monoclinic Mg2SSe in No. 8 | PBEsol | avg. NN distance at the Mg site (4 neighbors) 2.509 Å